Relaxed structures from a DFT study of the reaction GaCl3(g) → GaCl2* + Cl* (dissociative adsorption; GaCl2 goes to the Sb atom and Cl to the Al atom) at two bonded surface atoms (bare Al and bare Sb) on clean AlSb(110)

They can include metastable forms and reference structures, such as a clean host or a free molecule. Learned potentials proposed many of the starting structures, and made any amorphous part.

A slab (Al30Cl3GaH12Sb30), relaxed in r2SCAN+rVV10 with the first 24 atoms held:
76
Lattice="13.0637 0 0 0 12.3166 0 0 0 27.5" pbc="T T F"
H 2.177 3.626 6
H 6.532 3.626 6
H 10.886 3.626 6
H 2.177 9.784 6
H 6.532 9.784 6
H 10.886 9.784 6
H 0 0.912 6.114
H 4.355 0.912 6.114
H 8.709 0.912 6.114
H 0 7.071 6.114
H 4.355 7.071 6.114
H 8.709 7.071 6.114
Al 0 0 7.404
Al 4.355 0 7.404
Al 8.709 0 7.404
Sb 2.177 4.619 7.404
Sb 6.532 4.619 7.404
Sb 10.886 4.619 7.404
Al 0 6.158 7.404
Al 4.355 6.158 7.404
Al 8.709 6.158 7.404
Sb 2.177 10.777 7.404
Sb 6.532 10.777 7.404
Sb 10.886 10.777 7.404
Al 2.178 3.004 9.549
Al 2.178 9.142 9.515
Al 6.536 9.157 9.55
Al 10.883 9.156 9.549
Sb 4.362 1.474 9.6
Sb 8.709 1.461 9.608
Sb 13.06 1.473 9.6
Al 6.542 3.009 9.554
Al 10.878 3.005 9.551
Sb 4.36 7.614 9.611
Sb 8.709 7.614 9.615
Sb 13.061 7.614 9.611
Al 4.364 6.045 11.749
Al 13.055 6.041 11.746
Sb 2.179 10.723 11.673
Al 4.382 12.237 11.742
Al 13.039 12.235 11.741
Sb 2.179 4.503 11.762
Sb 6.545 4.51 11.772
Sb 10.875 4.508 11.767
Al 8.711 6.077 11.778
Sb 6.548 10.684 11.763
Sb 10.874 10.682 11.764
Al 8.712 12.264 11.786
Al 2.177 9.064 13.748
Sb 4.363 1.51 13.903
Sb 13.055 1.508 13.902
Sb 4.366 7.583 13.906
Sb 13.054 7.581 13.903
Sb 8.71 1.535 13.959
Al 2.176 3.067 14.048
Sb 8.711 7.644 13.957
Al 6.511 9.172 13.995
Al 10.909 9.171 13.997
Al 6.527 3.11 14.085
Al 10.891 3.109 14.082
Al 4.577 11.839 15.585
Al 8.713 11.796 15.596
Al 12.852 11.838 15.586
Al 8.712 5.618 15.666
Al 0.101 5.871 15.947
Al 4.258 5.871 15.947
Sb 2.183 10.664 15.94
Sb 2.18 4.287 16.36
Sb 6.482 4.427 16.402
Sb 10.941 4.425 16.401
Sb 6.594 10.425 16.405
Sb 10.831 10.429 16.406
Cl 0.333 7.414 17.732
Cl 4.03 7.413 17.735
Ga 2.182 8.834 17.795
Cl 2.188 9.493 19.831

A slab (Al30Cl3GaH12Sb30), relaxed in r2SCAN+rVV10 with the first 24 atoms held:
76
Lattice="13.0637 0 0 0 12.3166 0 0 0 27.5" pbc="T T F"
H 2.177 3.626 6
H 6.532 3.626 6
H 10.886 3.626 6
H 2.177 9.784 6
H 6.532 9.784 6
H 10.886 9.784 6
H 0 0.912 6.114
H 4.355 0.912 6.114
H 8.709 0.912 6.114
H 0 7.071 6.114
H 4.355 7.071 6.114
H 8.709 7.071 6.114
Al 0 0 7.404
Al 4.355 0 7.404
Al 8.709 0 7.404
Sb 2.177 4.619 7.404
Sb 6.532 4.619 7.404
Sb 10.886 4.619 7.404
Al 0 6.158 7.404
Al 4.355 6.158 7.404
Al 8.709 6.158 7.404
Sb 2.177 10.777 7.404
Sb 6.532 10.777 7.404
Sb 10.886 10.777 7.404
Al 2.179 3.007 9.549
Al 6.528 3.012 9.548
Al 10.893 3.009 9.545
Al 6.534 9.145 9.539
Al 10.885 9.143 9.538
Al 2.178 9.154 9.549
Sb 0.003 1.467 9.605
Sb 4.356 1.468 9.605
Sb 8.709 1.489 9.587
Sb 0.006 7.607 9.619
Sb 4.351 7.608 9.619
Sb 8.709 7.609 9.607
Sb 6.567 10.688 11.722
Sb 10.856 10.685 11.724
Al 4.376 12.199 11.726
Al 13.046 12.197 11.724
Al 8.713 12.269 11.731
Sb 2.179 4.514 11.782
Sb 6.535 4.523 11.76
Sb 10.885 4.521 11.756
Al 4.365 6.077 11.792
Al 8.712 6.076 11.769
Al 13.054 6.075 11.79
Sb 2.18 10.68 11.755
Al 2.179 2.746 13.831
Sb 4.439 1.411 13.915
Sb 12.982 1.409 13.914
Sb 8.711 1.495 13.918
Sb 8.71 7.643 13.939
Sb 4.386 7.712 13.899
Sb 13.033 7.71 13.898
Al 6.549 3.072 14.023
Al 10.871 3.07 14.019
Al 2.177 9.218 14.024
Al 6.558 9.238 13.986
Al 10.86 9.236 13.988
Al 8.712 5.608 15.628
Al 4.373 11.714 15.606
Al 13.055 11.715 15.607
Al 8.711 11.778 15.593
Sb 2.182 4.628 15.693
Al 4.503 5.986 15.879
Al 12.923 5.981 15.876
Sb 6.524 4.343 16.363
Sb 10.899 4.342 16.361
Sb 2.181 10.479 16.396
Sb 6.56 10.462 16.376
Sb 10.864 10.468 16.376
Cl 0.403 6.856 17.94
Cl 3.958 6.86 17.937
Ga 2.179 5.245 18.188
Cl 2.184 4.639 20.223

A slab (Al30Cl3GaH12Sb30), relaxed in r2SCAN+rVV10 with the first 24 atoms held:
76
Lattice="13.0637 0 0 0 12.3166 0 0 0 30" pbc="T T F"
H 2.177 3.626 6
H 6.532 3.626 6
H 10.886 3.626 6
H 2.177 9.784 6
H 6.532 9.784 6
H 10.886 9.784 6
H 0 0.912 6.114
H 4.355 0.912 6.114
H 8.709 0.912 6.114
H 0 7.071 6.114
H 4.355 7.071 6.114
H 8.709 7.071 6.114
Al 0 0 7.404
Al 4.355 0 7.404
Al 8.709 0 7.404
Sb 2.177 4.619 7.404
Sb 6.532 4.619 7.404
Sb 10.886 4.619 7.404
Al 0 6.158 7.404
Al 4.355 6.158 7.404
Al 8.709 6.158 7.404
Sb 2.177 10.777 7.404
Sb 6.532 10.777 7.404
Sb 10.886 10.777 7.404
Al 2.178 3.004 9.549
Al 2.178 9.142 9.515
Al 6.536 9.157 9.55
Al 10.883 9.156 9.549
Sb 4.362 1.474 9.6
Sb 8.709 1.461 9.608
Sb 13.06 1.473 9.6
Al 6.542 3.009 9.554
Al 10.878 3.005 9.551
Sb 4.36 7.614 9.611
Sb 8.709 7.614 9.615
Sb 13.061 7.614 9.611
Al 4.364 6.045 11.749
Al 13.055 6.041 11.746
Sb 2.179 10.723 11.673
Al 4.382 12.237 11.742
Al 13.039 12.235 11.741
Sb 2.179 4.503 11.762
Sb 6.545 4.51 11.772
Sb 10.875 4.508 11.767
Al 8.711 6.077 11.778
Sb 6.548 10.684 11.763
Sb 10.874 10.682 11.764
Al 8.712 12.264 11.786
Al 2.177 9.064 13.748
Sb 4.363 1.51 13.903
Sb 13.055 1.508 13.902
Sb 4.366 7.583 13.906
Sb 13.054 7.581 13.903
Sb 8.71 1.535 13.959
Al 2.176 3.067 14.048
Sb 8.711 7.644 13.957
Al 6.511 9.172 13.995
Al 10.909 9.171 13.997
Al 6.527 3.11 14.085
Al 10.891 3.109 14.082
Al 4.577 11.839 15.585
Al 8.713 11.796 15.596
Al 12.852 11.838 15.586
Al 8.712 5.618 15.666
Al 0.101 5.871 15.947
Al 4.258 5.871 15.947
Sb 2.183 10.664 15.94
Sb 2.18 4.287 16.36
Sb 6.482 4.427 16.402
Sb 10.941 4.425 16.401
Sb 6.594 10.425 16.405
Sb 10.831 10.429 16.406
Cl 0.333 7.414 17.732
Cl 4.03 7.413 17.735
Ga 2.182 8.834 17.795
Cl 2.188 9.493 19.831

A slab (Al30Cl3GaH12Sb30), relaxed in r2SCAN+rVV10 with the first 24 atoms held:
76
Lattice="13.0637 0 0 0 12.3166 0 0 0 30" pbc="T T F"
H 2.177 3.626 6
H 6.532 3.626 6
H 10.886 3.626 6
H 2.177 9.784 6
H 6.532 9.784 6
H 10.886 9.784 6
H 0 0.912 6.114
H 4.355 0.912 6.114
H 8.709 0.912 6.114
H 0 7.071 6.114
H 4.355 7.071 6.114
H 8.709 7.071 6.114
Al 0 0 7.404
Al 4.355 0 7.404
Al 8.709 0 7.404
Sb 2.177 4.619 7.404
Sb 6.532 4.619 7.404
Sb 10.886 4.619 7.404
Al 0 6.158 7.404
Al 4.355 6.158 7.404
Al 8.709 6.158 7.404
Sb 2.177 10.777 7.404
Sb 6.532 10.777 7.404
Sb 10.886 10.777 7.404
Al 2.179 3.007 9.549
Al 6.528 3.012 9.548
Al 10.893 3.009 9.545
Al 6.534 9.145 9.539
Al 10.885 9.143 9.538
Al 2.178 9.154 9.549
Sb 0.003 1.467 9.605
Sb 4.356 1.468 9.605
Sb 8.709 1.489 9.587
Sb 0.006 7.607 9.619
Sb 4.351 7.608 9.619
Sb 8.709 7.609 9.607
Sb 6.567 10.688 11.722
Sb 10.856 10.685 11.724
Al 4.376 12.199 11.726
Al 13.046 12.197 11.724
Al 8.713 12.269 11.731
Sb 2.179 4.514 11.782
Sb 6.535 4.523 11.76
Sb 10.885 4.521 11.756
Al 4.365 6.077 11.792
Al 8.712 6.076 11.769
Al 13.054 6.075 11.79
Sb 2.18 10.68 11.755
Al 2.179 2.746 13.831
Sb 4.439 1.411 13.915
Sb 12.982 1.409 13.914
Sb 8.711 1.495 13.918
Sb 8.71 7.643 13.939
Sb 4.386 7.712 13.899
Sb 13.033 7.71 13.898
Al 6.549 3.072 14.023
Al 10.871 3.07 14.019
Al 2.177 9.218 14.024
Al 6.558 9.238 13.986
Al 10.86 9.236 13.988
Al 8.712 5.608 15.628
Al 4.373 11.714 15.606
Al 13.055 11.715 15.607
Al 8.711 11.778 15.593
Sb 2.182 4.628 15.694
Al 4.503 5.986 15.879
Al 12.923 5.981 15.876
Sb 6.524 4.343 16.363
Sb 10.899 4.342 16.361
Sb 2.181 10.479 16.396
Sb 6.56 10.462 16.376
Sb 10.864 10.469 16.376
Cl 0.403 6.856 17.94
Cl 3.958 6.86 17.937
Ga 2.179 5.245 18.188
Cl 2.184 4.639 20.224

A slab (Al30Cl3GaH12Sb30), relaxed in r2SCAN+rVV10 with the first 24 atoms held:
76
Lattice="13.0637 0 0 0 12.3166 0 0 0 30" pbc="T T F"
H 2.177 3.626 6
H 6.532 3.626 6
H 10.886 3.626 6
H 2.177 9.784 6
H 6.532 9.784 6
H 10.886 9.784 6
H 0 0.912 6.114
H 4.355 0.912 6.114
H 8.709 0.912 6.114
H 0 7.071 6.114
H 4.355 7.071 6.114
H 8.709 7.071 6.114
Al 0 0 7.404
Al 4.355 0 7.404
Al 8.709 0 7.404
Sb 2.177 4.619 7.404
Sb 6.532 4.619 7.404
Sb 10.886 4.619 7.404
Al 0 6.158 7.404
Al 4.355 6.158 7.404
Al 8.709 6.158 7.404
Sb 2.177 10.777 7.404
Sb 6.532 10.777 7.404
Sb 10.886 10.777 7.404
Al 2.179 2.986 9.517
Al 6.535 2.999 9.55
Al 10.885 2.997 9.548
Al 2.178 9.16 9.547
Sb 0 1.454 9.612
Sb 4.359 1.455 9.611
Sb 8.709 1.459 9.613
Sb 4.364 7.633 9.599
Sb 8.709 7.616 9.61
Sb 13.057 7.633 9.599
Al 6.543 9.167 9.554
Al 10.875 9.165 9.553
Sb 2.179 4.568 11.676
Al 4.383 6.08 11.742
Al 13.036 6.077 11.739
Al 4.363 12.202 11.749
Al 13.059 12.2 11.748
Sb 6.548 4.523 11.764
Sb 10.871 4.521 11.761
Al 8.711 6.102 11.788
Sb 2.18 10.658 11.759
Sb 6.545 10.672 11.769
Sb 10.878 10.669 11.771
Al 8.713 12.239 11.775
Al 2.177 2.906 13.748
Sb 4.365 1.424 13.906
Sb 13.054 1.423 13.905
Sb 4.366 7.667 13.902
Sb 13.055 7.667 13.9
Sb 8.71 1.483 13.957
Al 6.51 3.013 13.997
Al 10.907 3.012 13.995
Sb 8.71 7.696 13.959
Al 2.177 9.224 14.046
Al 6.527 9.271 14.083
Al 10.892 9.268 14.084
Al 8.715 5.64 15.593
Al 4.581 5.68 15.585
Al 12.855 5.68 15.583
Al 8.709 11.775 15.671
Sb 2.184 4.505 15.939
Al 0.101 12.029 15.947
Al 4.258 12.03 15.949
Sb 6.597 4.269 16.406
Sb 10.834 4.271 16.403
Sb 2.179 10.444 16.36
Sb 6.48 10.58 16.405
Sb 10.939 10.585 16.404
Cl 0.332 1.254 17.734
Cl 4.027 1.251 17.732
Ga 2.179 2.674 17.796
Cl 2.179 3.333 19.83

A slab (Al30Cl3GaH12Sb30), relaxed in r2SCAN+rVV10 with the first 24 atoms held:
76
Lattice="13.0637 0 0 0 12.3166 0 0 0 30" pbc="T T F"
H 2.177 3.626 6
H 6.532 3.626 6
H 10.886 3.626 6
H 2.177 9.784 6
H 6.532 9.784 6
H 10.886 9.784 6
H 0 0.912 6.114
H 4.355 0.912 6.114
H 8.709 0.912 6.114
H 0 7.071 6.114
H 4.355 7.071 6.114
H 8.709 7.071 6.114
Al 0 0 7.404
Al 4.355 0 7.404
Al 8.709 0 7.404
Sb 2.177 4.619 7.404
Sb 6.532 4.619 7.404
Sb 10.886 4.619 7.404
Al 0 6.158 7.404
Al 4.355 6.158 7.404
Al 8.709 6.158 7.404
Sb 2.177 10.777 7.404
Sb 6.532 10.777 7.404
Sb 10.886 10.777 7.404
Al 2.178 3.007 9.549
Al 6.528 3.012 9.548
Al 10.893 3.009 9.545
Al 6.534 9.145 9.539
Al 10.885 9.143 9.538
Al 2.178 9.153 9.549
Sb 0.004 1.467 9.605
Sb 4.356 1.468 9.605
Sb 8.709 1.489 9.587
Sb 0.007 7.607 9.619
Sb 4.351 7.608 9.619
Sb 8.709 7.609 9.607
Sb 6.567 10.689 11.722
Sb 10.857 10.685 11.724
Al 4.376 12.2 11.726
Al 13.046 12.198 11.725
Al 8.713 12.269 11.731
Sb 2.18 4.514 11.782
Sb 6.535 4.524 11.76
Sb 10.885 4.521 11.756
Al 4.365 6.077 11.792
Al 8.712 6.076 11.769
Al 13.054 6.075 11.791
Sb 2.18 10.68 11.755
Al 2.179 2.748 13.833
Sb 4.439 1.412 13.915
Sb 12.983 1.41 13.914
Sb 8.711 1.494 13.919
Sb 8.71 7.644 13.938
Sb 4.386 7.713 13.898
Sb 13.034 7.709 13.899
Al 6.549 3.072 14.023
Al 10.872 3.07 14.02
Al 2.176 9.218 14.024
Al 6.558 9.238 13.985
Al 10.861 9.236 13.989
Al 8.713 5.609 15.626
Al 4.373 11.716 15.606
Al 13.055 11.716 15.607
Al 8.712 11.778 15.594
Sb 2.181 4.623 15.702
Al 4.499 5.982 15.873
Al 12.926 5.978 15.876
Sb 6.524 4.346 16.362
Sb 10.899 4.342 16.362
Sb 2.181 10.48 16.396
Sb 6.56 10.463 16.376
Sb 10.865 10.468 16.377
Cl 0.405 6.862 17.941
Cl 3.954 6.862 17.938
Ga 2.179 5.257 18.192
Cl 2.182 4.649 20.227
